First-principles data

A Co-for-Cu substitution in tetragonal Ca2YCu2 in P4/mbm, No. 127 (1 out of 12) was studied in HSE06 hybrid DFT (remark: doubtful), where its substitution energy equals 1.56 eV. A neutral Zn-on-Cd antisite in a sheet of CdZn2Se3 (36 atoms per supercell) was studied in r2SCAN meta-GGA (remark: doubtful: the result may have an error that comes from the set-up or the analysis), where its mean outward shift of the defect site's first shell of neighbours equals -0.089 Å.